Formula & System & Theory & Remark & Energy of the molecule beside the bond before it reacts (relative to the free gas and the empty glass) [eV] \\
\hline
a-Si$_2$N$_2$O & reaction Si-N + NH3 → Si-NH2 + H-N of one molecule with one Si-N bond, attack at Si bearing 1 O and 3 N, one 1.69 Å bond chosen as representative, leaving N attached to 3 Si with its other bonds 90° and 156° from it & rev-vdW-DF2 on r2SCAN+rVV10 geometries & not checked against measurements; a learned potential made the glass & 0.95 \\
hydrogenated amorphous silicon carbonitride (a-SiCN:H, 39 at.% H, Si$_{36}$N$_{22}$C$_{28}$H$_{54}$ cell) & reaction Si-CH3 + HBr → Si-Br + CH4 of one molecule with one Si-CH3 bond, for one 1.88 Å Si–C bond selected for low transition-state energy, attacked Si coordinated by 1 N and 3 C, leaving C by 3 H and 1 Si, at 106°, 112° and 116° to the breaking bond & r2SCAN on r2SCAN+rVV10 geometries & not checked against measurements; the glass is a bond-switching model & 0.40 \\
amorphous Si$_{36}$F$_8$O$_{68}$ representing fluorosilicate glass (SiOF) with 7 at.% F & reaction Si-O + NH3 → Si-NH2 + H-O of one molecule with one Si-O bond, local geometry of one site picked for low-energy transition and final states: 1.63 Å bond from the attacked Si (4 O ligands) to the leaving O (bound to 2 Si, 123° apart) & rev-vdW-DF2 on r2SCAN+rVV10 geometries & not checked against measurements; the glass is a bond-switching model; other bonds change too & -0.44 \\
porous organosilicate glass (SiCOH) with two methyl groups to three Si (modelled as Si27C18O45H54) & reaction Si-CH3 + HF → Si-F + CH4 of one molecule with one Si-CH3 bond, at one 1.84 Å bond picked for a low product, with the attacked Si bonded to 3 O and 1 C, and the leaving C to 3 H and 1 Si at angles of 109°, 111° and 113° to the bond & PBE0-D3(BJ) on r2SCAN+rVV10 geometries & not checked against measurements; the glass is a bond-switching model & -0.07 \\